Simulation summary

Crystal, Symmetry, Case, Method, Remark, Result
NaLiFe2P2, P4mm, -1% biaxial strain in the (001) plane, revPBE, -, average DOS within approximately ±0.2 eV of the Fermi level 0.463 states/eV per atom
hexagonal Ba2Hf2P3F3, P-6m2, -, DFT-PBE, -, average DOS within approximately ±0.2 eV of the Fermi level 0.202 states/eV per atom
Hf3N2, R3m, +1.5% biaxial strain in the (0001) plane, DFT-PBEsol, -, average DOS within approximately ±0.2 eV of the Fermi level 0.625 states/eV per atom; strain energy 7.305 meV/atom; average in-plane stress (σxx + σyy)/2 (tensile > 0) 5.463 GPa
hexagonal RuTiSn, P6_3/mmc, -, DFT-PBEsol, -, average DOS within approximately ±0.2 eV of the Fermi level 0.678 states/eV per atom
orthorhombic Ti2HfCN2, Imm2, -0.5% [100] uniaxial strain, DFT-PBE, -, average DOS within approximately ±0.2 eV of the Fermi level 0.361 states/eV per atom
hexagonal CaCdGe, P-62m, -, PBE+D3(BJ), -, average DOS within approximately ±0.2 eV of the Fermi level 0.109 states/eV per atom
tetragonal NaFeAs, P4/nmm, -, DFT (LDA), doubtful, average DOS within approximately ±0.2 eV of the Fermi level 0.507 states/eV per atom
orthorhombic TaNbAsP, Imm2, +3% [100] uniaxial strain, DFT-PBE, "doubtful: the k-mesh, or the interpolation on it, may be too coarse", average DOS within approximately ±0.2 eV of the Fermi level 0.159 states/eV per atom; avg. Fermi velocity vF 3.171 10⁵ m/s